Simulation summary

Q: What does r2SCAN+rVV10 give for Hf$_{0.51}$Al$_{0.49}$O$_{1.41}$N$_{0.23}$ glass (remark: a learned potential made the glass)?
A: The isochoric specific heat capacity from harmonic phonons at 100 K is 0.128 J/g·K, the isochoric specific heat capacity from harmonic phonons at 150 K is 0.203 J/g·K, the isochoric specific heat capacity from harmonic phonons at 200 K is 0.267 J/g·K, the isochoric specific heat capacity from harmonic phonons at 250 K is 0.318 J/g·K, the isochoric specific heat capacity from harmonic phonons at 300 K is 0.356 J/g·K and the isochoric specific heat capacity from harmonic phonons at 400 K is 0.408 J/g·K.

Q: What does r²SCAN give for glassy Co$_{71}$B$_{22}$Zr$_7$ (remark: a learned potential made the glass)?
A: The isochoric specific heat capacity from harmonic phonons at 100 K is 0.220 J/g·K, the isochoric specific heat capacity from harmonic phonons at 150 K is 0.309 J/g·K, the isochoric specific heat capacity from harmonic phonons at 200 K is 0.364 J/g·K, the isochoric specific heat capacity from harmonic phonons at 250 K is 0.398 J/g·K, the isochoric specific heat capacity from harmonic phonons at 300 K is 0.422 J/g·K and the isochoric specific heat capacity from harmonic phonons at 400 K is 0.449 J/g·K.

Q: What does r2SCAN+rVV10 give for Si$_{0.85}$Ca$_{0.15}$O$_{0.7}$N$_{0.76}$ glass (remark: a learned potential made the glass)?
A: The isochoric specific heat capacity from harmonic phonons at 100 K is 0.217 J/g·K, the isochoric specific heat capacity from harmonic phonons at 150 K is 0.367 J/g·K, the isochoric specific heat capacity from harmonic phonons at 200 K is 0.498 J/g·K, the isochoric specific heat capacity from harmonic phonons at 250 K is 0.610 J/g·K, the isochoric specific heat capacity from harmonic phonons at 300 K is 0.704 J/g·K and the isochoric specific heat capacity from harmonic phonons at 400 K is 0.844 J/g·K.

Q: What does r2SCAN+rVV10 give for SnO$_2$-ZnO-WO$_3$ glass (molar ratio 45:40:15) (remark: a learned potential made the glass)?
A: The isochoric specific heat capacity from harmonic phonons at 500 K is 0.453 J/g·K and the isochoric specific heat capacity from harmonic phonons at 600 K is 0.468 J/g·K.

Q: What does r2SCAN+rVV10 give for La$_{0.43}$Al$_{0.22}$Hf$_{0.18}$Zr$_{0.17}$O$_{0.74}$N$_{0.63}$ glass (remark: a learned potential made the glass)?
A: The isochoric specific heat capacity from harmonic phonons at 100 K is 0.155 J/g·K, the isochoric specific heat capacity from harmonic phonons at 150 K is 0.223 J/g·K, the isochoric specific heat capacity from harmonic phonons at 200 K is 0.275 J/g·K, the isochoric specific heat capacity from harmonic phonons at 250 K is 0.313 J/g·K, the isochoric specific heat capacity from harmonic phonons at 300 K is 0.341 J/g·K and the isochoric specific heat capacity from harmonic phonons at 400 K is 0.377 J/g·K.

Task: estimate the r2SCAN+rVV10 result for amorphous Ge16S50Te34 (remark: a learned potential made the glass).
Answer: isochoric specific heat capacity from harmonic phonons at 100 K 0.218 J/g·K, isochoric specific heat capacity from harmonic phonons at 150 K 0.266 J/g·K, isochoric specific heat capacity from harmonic phonons at 200 K 0.294 J/g·K, isochoric specific heat capacity from harmonic phonons at 250 K 0.311 J/g·K, isochoric specific heat capacity from harmonic phonons at 300 K 0.322 J/g·K and isochoric specific heat capacity from harmonic phonons at 400 K 0.334 J/g·K

Task: estimate the r2SCAN+rVV10 result for Ge$_{43}$Se$_{40}$Te$_{17}$ glass (remark: a learned potential made the glass).
Answer: isochoric specific heat capacity from harmonic phonons at 100 K 0.212 J/g·K, isochoric specific heat capacity from harmonic phonons at 150 K 0.249 J/g·K, isochoric specific heat capacity from harmonic phonons at 200 K 0.267 J/g·K, isochoric specific heat capacity from harmonic phonons at 250 K 0.276 J/g·K, isochoric specific heat capacity from harmonic phonons at 300 K 0.282 J/g·K and isochoric specific heat capacity from harmonic phonons at 400 K 0.287 J/g·K

Task: estimate the r²SCAN result for glassy Zr$_{59}$Ta$_{34}$Ni$_7$ (remark: a learned potential made the glass).
Answer: isochoric specific heat capacity from harmonic phonons at 500 K 0.206 J/g·K and isochoric specific heat capacity from harmonic phonons at 600 K 0.207 J/g·K

Task: estimate the r²SCAN result for glassy Fe$_{79}$P$_{21}$ (remark: a learned potential made the glass).
Answer: isochoric specific heat capacity from harmonic phonons at 100 K 0.251 J/g·K, isochoric specific heat capacity from harmonic phonons at 150 K 0.346 J/g·K, isochoric specific heat capacity from harmonic phonons at 200 K 0.398 J/g·K, isochoric specific heat capacity from harmonic phonons at 250 K 0.427 J/g·K, isochoric specific heat capacity from harmonic phonons at 300 K 0.445 J/g·K and isochoric specific heat capacity from harmonic phonons at 400 K 0.465 J/g·K

Task: estimate the r2SCAN+rVV10 result for Hf$_{0.72}$Sr$_{0.28}$O$_{1.07}$N$_{0.44}$ glass (remark: a learned potential made the glass).
Answer: isochoric specific heat capacity from harmonic phonons at 500 K 0.320 J/g·K and isochoric specific heat capacity from harmonic phonons at 600 K 0.330 J/g·K

Q: What does r2SCAN+rVV10 give for HfO$_2$-TiO$_2$ glass (26 mol% TiO$_2$, balance HfO$_2$) (remark: a learned potential made the glass)?
A: The isochoric specific heat capacity from harmonic phonons at 100 K is 0.128 J/g·K, the isochoric specific heat capacity from harmonic phonons at 150 K is 0.195 J/g·K, the isochoric specific heat capacity from harmonic phonons at 200 K is 0.248 J/g·K, the isochoric specific heat capacity from harmonic phonons at 250 K is 0.288 J/g·K, the isochoric specific heat capacity from harmonic phonons at 300 K is 0.317 J/g·K and the isochoric specific heat capacity from harmonic phonons at 400 K is 0.355 J/g·K.

Q: What does r2SCAN+rVV10 give for amorphous Hf76Y18La6 oxynitride with 24% N (remark: a learned potential made the glass)?
A: The isochoric specific heat capacity from harmonic phonons at 100 K is 0.124 J/g·K, the isochoric specific heat capacity from harmonic phonons at 150 K is 0.179 J/g·K, the isochoric specific heat capacity from harmonic phonons at 200 K is 0.222 J/g·K, the isochoric specific heat capacity from harmonic phonons at 250 K is 0.254 J/g·K, the isochoric specific heat capacity from harmonic phonons at 300 K is 0.278 J/g·K and the isochoric specific heat capacity from harmonic phonons at 400 K is 0.307 J/g·K.

Task: estimate the r2SCAN+rVV10 result for amorphous Ag15Ge9Te56S20 (remark: a learned potential made the glass).
Answer: isochoric specific heat capacity from harmonic phonons at 100 K 0.190 J/g·K, isochoric specific heat capacity from harmonic phonons at 150 K 0.215 J/g·K, isochoric specific heat capacity from harmonic phonons at 200 K 0.227 J/g·K, isochoric specific heat capacity from harmonic phonons at 250 K 0.234 J/g·K, isochoric specific heat capacity from harmonic phonons at 300 K 0.238 J/g·K and isochoric specific heat capacity from harmonic phonons at 400 K 0.242 J/g·K

Task: estimate the r2SCAN+rVV10 result for Al$_2$O$_3$-HfO$_2$-TiO$_2$ glass (molar ratio 38.9:47.2:13.9) (remark: a learned potential made the glass).
Answer: isochoric specific heat capacity from harmonic phonons at 500 K 0.539 J/g·K and isochoric specific heat capacity from harmonic phonons at 600 K 0.563 J/g·K

Q: What does r2SCAN+rVV10 give for As$_{30}$Ge$_{30}$Te$_{28}$Se$_{12}$ glass (remark: a learned potential made the glass)?
A: The isochoric specific heat capacity from harmonic phonons at 500 K is 0.274 J/g·K and the isochoric specific heat capacity from harmonic phonons at 600 K is 0.276 J/g·K.

Q: What does r2SCAN+rVV10 give for S$_{53}$Sb$_{22}$Se$_{13}$Ge$_{12}$ glass (remark: a learned potential made the glass)?
A: The isochoric specific heat capacity from harmonic phonons at 500 K is 0.384 J/g·K and the isochoric specific heat capacity from harmonic phonons at 600 K is 0.388 J/g·K.

Q: What does r2SCAN+rVV10 give for ZrO$_2$-Bi$_2$O$_3$ glass (molar ratio 67.5:32.5) (remark: a learned potential made the glass)?
A: The isochoric specific heat capacity from harmonic phonons at 500 K is 0.355 J/g·K and the isochoric specific heat capacity from harmonic phonons at 600 K is 0.365 J/g·K.

Q: What does r²SCAN give for glassy Fe$_{71}$Co$_{18}$Nb$_{11}$ (remark: a learned potential made the glass; some cells are partly ordered)?
A: The isochoric specific heat capacity from harmonic phonons at 500 K is 0.400 J/g·K and the isochoric specific heat capacity from harmonic phonons at 600 K is 0.404 J/g·K.

Q: What does r2SCAN+rVV10 give for La$_2$O$_3$-ZrO$_2$ glass (30.5 mol% ZrO$_2$, balance La$_2$O$_3$) (remark: a learned potential made the glass)?
A: The isochoric specific heat capacity from harmonic phonons at 500 K is 0.388 J/g·K and the isochoric specific heat capacity from harmonic phonons at 600 K is 0.396 J/g·K.

Q: What does r2SCAN+rVV10 give for amorphous As26Ge14S60 (remark: a learned potential made the glass)?
A: The isochoric specific heat capacity from harmonic phonons at 500 K is 0.489 J/g·K and the isochoric specific heat capacity from harmonic phonons at 600 K is 0.495 J/g·K.

Task: estimate the r2SCAN+rVV10 result for TiO$_2$-WO$_3$-SiO$_2$-Nb$_2$O$_5$ glass (molar ratio 54.3:23.4:16:6.4) (remark: a learned potential made the glass).
Answer: isochoric specific heat capacity from harmonic phonons at 500 K 0.604 J/g·K and isochoric specific heat capacity from harmonic phonons at 600 K 0.630 J/g·K

Task: estimate the r2SCAN+rVV10 result for Ge$_{30}$Se$_{70}$ glass (remark: a learned potential made the glass).
Answer: isochoric specific heat capacity from harmonic phonons at 100 K 0.214 J/g·K, isochoric specific heat capacity from harmonic phonons at 150 K 0.260 J/g·K, isochoric specific heat capacity from harmonic phonons at 200 K 0.284 J/g·K, isochoric specific heat capacity from harmonic phonons at 250 K 0.297 J/g·K, isochoric specific heat capacity from harmonic phonons at 300 K 0.304 J/g·K and isochoric specific heat capacity from harmonic phonons at 400 K 0.312 J/g·K

Task: estimate the r2SCAN+rVV10 result for TiO$_2$-Nb$_2$O$_5$ glass (molar ratio 75.8:24.2) (remark: a learned potential made the glass).
Answer: isochoric specific heat capacity from harmonic phonons at 100 K 0.218 J/g·K, isochoric specific heat capacity from harmonic phonons at 150 K 0.346 J/g·K, isochoric specific heat capacity from harmonic phonons at 200 K 0.447 J/g·K, isochoric specific heat capacity from harmonic phonons at 250 K 0.523 J/g·K, isochoric specific heat capacity from harmonic phonons at 300 K 0.580 J/g·K and isochoric specific heat capacity from harmonic phonons at 400 K 0.653 J/g·K

Q: What does r2SCAN+rVV10 give for SiO$_2$-GeO$_2$-Al$_2$O$_3$ glass (molar ratio 62.2:26.7:11.1) (remark: a learned potential made the glass)?
A: The isochoric specific heat capacity from harmonic phonons at 100 K is 0.252 J/g·K, the isochoric specific heat capacity from harmonic phonons at 150 K is 0.386 J/g·K, the isochoric specific heat capacity from harmonic phonons at 200 K is 0.496 J/g·K, the isochoric specific heat capacity from harmonic phonons at 250 K is 0.587 J/g·K, the isochoric specific heat capacity from harmonic phonons at 300 K is 0.662 J/g·K and the isochoric specific heat capacity from harmonic phonons at 400 K is 0.774 J/g·K.

Task: estimate the r2SCAN+rVV10 result for C$_{26}$N$_{10}$Si$_{64}$ glass (2.417 g/cc) (remark: a learned potential made the glass).
Answer: isochoric specific heat capacity from harmonic phonons at 500 K 0.936 J/g·K and isochoric specific heat capacity from harmonic phonons at 600 K 0.982 J/g·K

Q: What does r2SCAN+rVV10 give for an amorphous solid of 27.4% PbO, 3.9% Bi2O3, 68.7% SiO2 by moles (remark: a learned potential made the glass)?
A: The isochoric specific heat capacity from harmonic phonons at 100 K is 0.176 J/g·K, the isochoric specific heat capacity from harmonic phonons at 150 K is 0.246 J/g·K, the isochoric specific heat capacity from harmonic phonons at 200 K is 0.302 J/g·K, the isochoric specific heat capacity from harmonic phonons at 250 K is 0.348 J/g·K, the isochoric specific heat capacity from harmonic phonons at 300 K is 0.386 J/g·K and the isochoric specific heat capacity from harmonic phonons at 400 K is 0.442 J/g·K.

Q: What does r2SCAN+rVV10 give for amorphous Si63C23H14 at 2.222 g/cm³ (remark: a learned potential made the glass)?
A: The isochoric specific heat capacity from harmonic phonons at 100 K is 0.252 J/g·K, the isochoric specific heat capacity from harmonic phonons at 150 K is 0.431 J/g·K, the isochoric specific heat capacity from harmonic phonons at 200 K is 0.581 J/g·K, the isochoric specific heat capacity from harmonic phonons at 250 K is 0.699 J/g·K, the isochoric specific heat capacity from harmonic phonons at 300 K is 0.790 J/g·K and the isochoric specific heat capacity from harmonic phonons at 400 K is 0.913 J/g·K.

Q: What does r2SCAN+rVV10 give for amorphous InZnSnOx (In:Zn:Sn = 45:36:19) (remark: a learned potential made the glass)?
A: The isochoric specific heat capacity from harmonic phonons at 500 K is 0.456 J/g·K and the isochoric specific heat capacity from harmonic phonons at 600 K is 0.468 J/g·K.

Task: estimate the r2SCAN+rVV10 result for Te$_{72}$Ge$_{12}$Sb$_{11}$Se$_5$ glass (remark: a learned potential made the glass).
Answer: isochoric specific heat capacity from harmonic phonons at 500 K 0.210 J/g·K and isochoric specific heat capacity from harmonic phonons at 600 K 0.210 J/g·K

Task: estimate the r2SCAN+rVV10 result for As$_{39}$Te$_{33}$Se$_{28}$ glass (remark: a learned potential made the glass).
Answer: isochoric specific heat capacity from harmonic phonons at 100 K 0.200 J/g·K, isochoric specific heat capacity from harmonic phonons at 150 K 0.231 J/g·K, isochoric specific heat capacity from harmonic phonons at 200 K 0.245 J/g·K, isochoric specific heat capacity from harmonic phonons at 250 K 0.252 J/g·K, isochoric specific heat capacity from harmonic phonons at 300 K 0.257 J/g·K and isochoric specific heat capacity from harmonic phonons at 400 K 0.261 J/g·K

Task: estimate the r2SCAN+rVV10 result for TiO$_2$-Nb$_2$O$_5$ glass (molar ratio 72.6:27.4) (remark: a learned potential made the glass).
Answer: isochoric specific heat capacity from harmonic phonons at 100 K 0.219 J/g·K, isochoric specific heat capacity from harmonic phonons at 150 K 0.343 J/g·K, isochoric specific heat capacity from harmonic phonons at 200 K 0.442 J/g·K, isochoric specific heat capacity from harmonic phonons at 250 K 0.516 J/g·K, isochoric specific heat capacity from harmonic phonons at 300 K 0.571 J/g·K and isochoric specific heat capacity from harmonic phonons at 400 K 0.643 J/g·K

Q: What does r2SCAN+rVV10 give for HfO$_2$-ZrO$_2$-La$_2$O$_3$ glass (molar ratio 63.6:33.8:2.6) (remark: a learned potential made the glass)?
A: The isochoric specific heat capacity from harmonic phonons at 100 K is 0.130 J/g·K, the isochoric specific heat capacity from harmonic phonons at 150 K is 0.197 J/g·K, the isochoric specific heat capacity from harmonic phonons at 200 K is 0.249 J/g·K, the isochoric specific heat capacity from harmonic phonons at 250 K is 0.287 J/g·K, the isochoric specific heat capacity from harmonic phonons at 300 K is 0.315 J/g·K and the isochoric specific heat capacity from harmonic phonons at 400 K is 0.351 J/g·K.